Simulation summary

Crystal  Space group  Method  Remark  Theoretical band gap [eV]
Al1 O6 Rh1 Sr2  Fm-3m, cubic  HSE06  -  0.78
Li4 O6 Ru1 Sb1  C2, monoclinic  r²SCAN  -  0.71
Au1 Bi4 Rh3 Sr2  P-4m2, tetragonal  HSE06  -  0.00
C<sub>12</sub>H<sub>16</sub>N<sub>3</sub>O<sub>2</sub>  C2/c, monoclinic  HSE06  -  2.56
KFe(SO4)2  C2/m  GW (G₀W₀@r²SCAN)  -  4.30
Bi1 In1 Te1  Pnma, orthorhombic  HSE06  -  0.96
Ba3 Nb16 O23  Cmmm, orthorhombic  HSE06  -  0.00
Ca1 O6 Ta1 W1  P4<sub>2</sub>nm, tetragonal  HSE06  -  1.45
CaMg2Au4Ga  R-3m  r²SCAN  -  0.00
NiSbBO5  C2/c  HSE06  -  4.64
Ca2 Hf1 N4 Sn1  P2/m, monoclinic  HSE06  -  2.26
Er1 H3 O12 S3  P2<sub>1</sub>/c, monoclinic  HSE06  4f levels left out  8.13
NiP4O11  P-1  HSE06  -  5.87
B3 Co1 La1 O7  Cmme, orthorhombic  HSE06  -  4.17
Ca2 Na1 O6 Ru1  P2<sub>1</sub>/c, monoclinic  HSE06  -  1.15
F2 O6 P2 Zr1  P-3m1, trigonal  HSE06  -  6.00
Br8 Mn2 Rb3 Tl1  P-3m1, trigonal  HSE06  -  4.43
Ba1 Se4 Sn2 Sr1  P2/m, monoclinic  HSE06  -  1.55
Bi(AsF6)F2  P21/m  HSE06  -  6.15
O2 Pb2 Sr1 Te1  P2<sub>1</sub>/m, monoclinic  r²SCAN+rVV10  -  1.60
As2 Cd1 Ce2 O2 Zn1  P-4m2, tetragonal  HSE06  -  1.63
Ru6 Zn1 Zr5  Immm, orthorhombic  r²SCAN  -  0.00
C<sub>16</sub>H<sub>24</sub>N<sub>6</sub>O<sub>22</sub>  P-1, triclinic  r²SCAN+rVV10  -  2.75
C<sub>12</sub>H<sub>16</sub>O<sub>2</sub>  P2<sub>1</sub>/c, monoclinic  HSE06  -  5.03